ScAl3O6 (space group R-3) was studied in rigid-ion Morse (force field), where its Hill-averaged shear modulus GH equals 111.2 GPa, its VRH Young's modulus equals 291.0 GPa, its maximum zone-centre phonon frequency ω_max of the modelled cell equals 904.7 cm⁻¹, its relative energy E_rel (reference: R3 ordering) equals 9.967 meV atom⁻¹, its isotropic Poisson ratio (VRH) equals 0.308 and its speed of sound (longitudinal, polycrystalline) equals 10.03 km/s. In2PAs (space group P-4m2) (+2% biaxial strain in the (110) plane, other dimensions held) was studied in GFN1-xTB (tight binding), where its wavenumber of the lowest-lying optical phonon at the Brillouin zone centre (negative if imaginary) equals 45.65 cm⁻¹.